DFT results

rVV10 predicts that Te substituting for Se (3-fold site) in laitakarite (Bi4Se3) (space group R-3m) (1 in 12) has a ΔE_sub of 0.27 eV. TPSS predicts that an Al3 As2 P1(010) slab (space group Imm2, orthorhombic) (17.9 Å thick layer) has a conduction band minimum below the vacuum level of 4.45 eV. DFT (r2SCAN) predicts that In2Al3P2As3 (space group Cm) has a length of lattice vector a of 13.46 Å, a unit-cell parameter b of 4.075 Å and a lattice constant c of 9.986 Å. HISS gives a Co1 Mn2 Zn1(110) slab (space group P4mm, tetragonal) (6.0 Å thick layer) (remark: doubtful: the run may have ended in a false, metastable or unconverged electronic or spin state) a magnetization M of 2.25 Bohr magnetons per atom. r²SCAN+D4+SOC predicts that a neutral V(Zn) center (site 2 of 2) in Cd1 Hg1 Se4 Zn2 (space group Pm, monoclinic) (32-atom supercell, elemental reference states) (remark: doubtful: it includes the strain energy of another functional's geometry) has a formation enthalpy of 3.37 eV. r²SCAN-L gives an Al2 Mg7 Zn2(010) slab (space group C2/m, monoclinic) (8.2 Å thick layer) (remark: doubtful: it includes the strain energy of another functional's geometry) a surface energy per unit area of 0.79 J/m². DFT (PBEsol) gives a Cu(Ni) center (next to 4 Fe, 4 Ni and 4 Pt) in Fe2 Mn1 Ni5 Pt2 (space group P4/mmm, tetragonal) (doped with 20% copper) a length of lattice vector a of 2.616 Å, a lattice constant c of 17.48 Å, an average distance from the impurity site to the 12 nearest atoms of 2.597 Å and a relative change in volume per atom of 0.885 %. DFT (r2SCAN) predicts that Si2GeSn (space group Ama2) has a length of lattice vector a of 4.060 Å, a unit-cell parameter b of 11.58 Å and a lattice constant c of 8.233 Å. DFT (PBEsol) predicts that Al2 Sc1 Si2 (space group P-3m1, trigonal) has a volume per atom of 18.1 Å³/atom. vdW-DF2 predicts that a neutral Se(Rh) center in Na1 Rh1 Se2 (space group R-3m, rhombohedral) (28-atom supercell, elemental reference states) (remark: doubtful: it includes the strain energy of another functional's geometry) has a formation enthalpy of 2.59 eV. r²SCAN+SOC gives As1 Cd1 P1 Si1 (space group I2_12_12_1, orthorhombic) a theoretical widest band gap in the vicinity of the Fermi level of 1.479 eV and a theoretical E_gap (HOMO-LUMO) of 1.479 eV. r²SCAN+D3(BJ) predicts that Ba1 Nb4 O6 (space group P4/mmm, tetragonal) has a N(E) within ~0.4 eV of EF of 0.230 states/eV per atom. hybrid DFT (HSE06) predicts that CoFe2Se4 (space group C2/m) has a N(E) within ~0.2 eV of EF of 0.241 states/eV per atom, a spin polarization around the Fermi energy of 95.94 % and a maximum spin magnetic moment on a single atom of 3.051 μB. DFT (PBEsol) gives a neutral Mg(i) center in I1 Mg1 O6 Tl1 (space group P312, trigonal) (27-atom supercell, elemental reference states) a formation enthalpy of -3.44 eV. DFT (r2SCAN) predicts that Al4 Au3 Pd1 Y2 (space group P-4m2, tetragonal) has a N(E) within ~0.4 eV of EF of 0.441 states/eV per atom. hybrid DFT (HSE06) predicts that a Bi2 Mg1 Sr2(100) slab (space group Cmc2_1, orthorhombic) (9.7 Å thick layer) has a mean nearest-neighbor separation of 3.052 Å, a geometric slab thickness excluding atomic radii of 7.831 Å and a shortest interatomic contact of 2.849 Å. DFT (PBEsol) gives a Ni(Pd) center (site 1 of 5) in Al1 Pd14 Zn1 (space group P4/mmm, tetragonal) (sublattice concentration 1/28) a ΔE_sub of 0.36 eV. PBEsol+SOC gives Co1 Cu1 Ni2 (space group R-3m, rhombohedral) a N(E) within ~0.2 eV of EF of 1.091 states/eV per atom, a maximum spin magnetic moment on a single atom of 1.670 μB and a largest single-atom μ_orb (magnitude) of 0.079 μB. DFT (r2SCAN) predicts that Pd5 Sc1 Te1 (space group P4/mmm, tetragonal) has a length of lattice vector a of 4.063 Å and a lattice constant c of 7.390 Å. DFT (r2SCAN) predicts that a (001) thin film of Ag2 Pd3 Pt1 (approximately 8 Å thick, indexed in the ordered unit cell, with Cd on the outermost Ag sites) has a work function of 4.40 eV. r²SCAN+rVV10 predicts that the (010) surface of PtPdSi2 (space group P21/m) (5.3 Å film) has a N(E) within ~0.2 eV of EF of 0.389 states/eV per atom. DFT (r2SCAN) gives Sr4PdZn3 (space group Pmm2) a N(E) within ~0.4 eV of EF of 0.663 states/eV per atom. MS2 predicts that a neutral S vacancy (site 1 of 5) in Sn2Pt2S7Te (space group Cm) (24-atom cell, from the pure elements) (remark: doubtful: it includes the strain energy of another functional's geometry) has a formation enthalpy of 1.78 eV. TM predicts that a Cd(Pd) center (9-fold site) in Pd3 Te2 (space group Cmcm, orthorhombic) (doped with 5.56% cadmium) has a N(E) within ~0.4 eV of EF of 0.527 states/eV per atom.